Calculated properties

- monoclinic hafnium oxide (P2₁/c, monoclinic), Mg(Hf)-Hᵢ complex, charge -1, atom: Mg with 7 O at 2.07 to 2.50 Å and 1 H at 2.09 Å, part of the defect: HSE06 ΔSCF on r2SCAN geometries (remark: such values missed their lab check, which had only other elements; the frozen core may make Mg's shifts 10 to 20% too large) Mg 2p BE shift referenced to the magnesium-on-hafnium defect with charge -2 0.41 eV
- magnesium oxide (Fm3̄m, cubic), point defect Oᵢ, charge -2, atom: Mg with 7 O at 1.83 to 2.43 Å, 1.8 Å from the defect: r2SCAN ΔSCF (remark: such values missed their lab check, which had only other elements; the frozen core may make Mg's shifts 10 to 20% too large) Mg 2p core-electron binding energy shift (ΔCEBE) relative to the pristine lattice -1.57 eV, Mg 2p initial-state CLS vs. defect-free bulk -1.56 eV, ΔEB(Mg 2p) due to final-state effects (vs. the pristine host) -0.01 eV